[a collision-limit estimate on CCSD(T)//PBE0-D3(BJ)] gas-phase reaction AlF2Cl → AlF2 + Cl (remark: not checked against measurements): log10 of an upper bound on the high-pressure rate constant in s⁻¹ (200 °C) = -36.5, log10 of an upper bound on the high-pressure rate constant in s⁻¹ (300 °C) = -27.2, log10 of an upper bound on the high-pressure rate constant in s⁻¹ (400 °C) = -20.7
[a collision-limit estimate on PBE0-D3(BJ)] gas-phase reaction BiI3 → BiI2 + I (remark: not checked against measurements): log10 of an upper bound on the high-pressure rate constant in s⁻¹ (200 °C) = -3.7, log10 of an upper bound on the high-pressure rate constant in s⁻¹ (300 °C) = -0.1, log10 of an upper bound on the high-pressure rate constant in s⁻¹ (400 °C) = 2.5
[a collision-limit estimate on CCSD(T)//PBE0-D3(BJ)] gas-phase reaction Ir(iPr-amd)(chd) → Ir(chd) + iPr-amd, chd: 1,3-cyclohexadiene, iPr-amd: N,N'-diisopropylacetamidinato (remark: not checked against measurements): log10 of an upper bound on the high-pressure rate constant in s⁻¹ (200 °C) = -33.8, log10 of an upper bound on the high-pressure rate constant in s⁻¹ (300 °C) = -24.2, log10 of an upper bound on the high-pressure rate constant in s⁻¹ (400 °C) = -17.4
[a collision-limit estimate on r²SCAN-D4//PBE0-D3(BJ)] gas-phase reaction AlMeCl2(OMe2) → AlMeCl2 + Me2O (remark: not checked against measurements): log10 of an upper bound on the high-pressure rate constant in s⁻¹ (200 °C) = 5.4, log10 of an upper bound on the high-pressure rate constant in s⁻¹ (300 °C) = 7.6, log10 of an upper bound on the high-pressure rate constant in s⁻¹ (400 °C) = 9.1
[a collision-limit estimate on CCSD(T)//PBE0-D3(BJ)] gas-phase reaction Cr(CO)5(SMe2) → Cr(CO)5 + Me2S (remark: not checked against measurements; the program warned about an electronic state): log10 of an upper bound on the high-pressure rate constant in s⁻¹ (200 °C) = 2.4, log10 of an upper bound on the high-pressure rate constant in s⁻¹ (300 °C) = 5.2, log10 of an upper bound on the high-pressure rate constant in s⁻¹ (400 °C) = 7.2
[a collision-limit estimate on PBE0-D3(BJ)] gas-phase reaction BiH2(OiPr) → BiH2 + OiPr (remark: not checked against measurements): log10 of an upper bound on the high-pressure rate constant in s⁻¹ (200 °C) = -6.1, log10 of an upper bound on the high-pressure rate constant in s⁻¹ (300 °C) = -1.9, log10 of an upper bound on the high-pressure rate constant in s⁻¹ (400 °C) = 1.1
[a collision-limit estimate on ωB97M-V//PBE0-D3(BJ)] gas-phase reaction NbF5(NHMe2) → NbF5 + HNMe2 (remark: not checked against measurements): log10 of an upper bound on the high-pressure rate constant in s⁻¹ (200 °C) = 3.6, log10 of an upper bound on the high-pressure rate constant in s⁻¹ (300 °C) = 6.2, log10 of an upper bound on the high-pressure rate constant in s⁻¹ (400 °C) = 7.9
[a collision-limit estimate on PBE0-D3(BJ)] gas-phase reaction HfEt(NMe2)3 → HfEt(NMe2)2 + NMe2 (remark: not checked against measurements): log10 of an upper bound on the high-pressure rate constant in s⁻¹ (200 °C) = -22.7, log10 of an upper bound on the high-pressure rate constant in s⁻¹ (300 °C) = -15.2, log10 of an upper bound on the high-pressure rate constant in s⁻¹ (400 °C) = -10.0